First-principles data

| Crystal | Symmetry | System | Theory | Lattice thermal conductivity within one 100 nm grain (a) [W/(m K)] | Lattice thermal conductivity within one 100 nm grain (b) [W/(m K)] | Lattice thermal conductivity within one 100 nm grain (c) [W/(m K)] |
|---|---|---|---|---|---|---|
| FeS$_{2}$O$_{6}$ | P$\bar{1}$ | at 300 K | r2SCAN+U | 2.6 | 1.7 | 1.7 |